Simulation summary

compound	symmetry	method	result
PdNi3La2Sb4	P-4m2	DFT (r2SCAN)	quadrupole coupling size (Pd) 9.92 MHz; highest NQR line (Pd) 2.98 MHz
Ti3MgLa2Ba2O12	R-3m	DFT (r2SCAN)	quadrupole coupling size (La) 34.6 MHz; highest NQR line (La) 7.42 MHz; field gradient Vzz (Mg) 0.59 ×10²¹ V/m²; field gradient's asymmetry (Mg) 0.00; quadrupole coupling size (Mg) 2.85 MHz; highest NQR line (Mg) 0.855 MHz
Al2MgLa8	Immm	DFT (r2SCAN)	quadrupole coupling size (Al) 3.88 MHz; highest NQR line (Al) 1.11 MHz
TiTl2RbI6	P1	r²SCAN+U+rVV10	quadrupole coupling size (Ti) 48.5 MHz; highest NQR line (Ti) 10.4 MHz